hexagonal La-Y-Ni-Ga compound LaYNi$_{4}$Ga$_{2}$ (P$\bar{6}$m2, hexagonal), neutral La-on-Ni antisite (La$_{\mathrm{Ni}}$) (next to 3 Ga, 1 La, 3 Ni and 3 Y), 32-atom cell, μ$_{i}$ = μ$_{i}$(pure element)
functional: r²SCAN
formation energy: 2.26 eV

monoclinic HfSn$_{3}$S$_{6}$Se$_{2}$ (C2/m, monoclinic), As-for-S substitution (As$_{\mathrm{S}}$) (next to 3 Sn), site fraction 1/12
functional: GGA-PBEsol
remark: doubtful
net spin moment of the cell: 0.368 μB
largest spin moment on one atom: 0.089 μB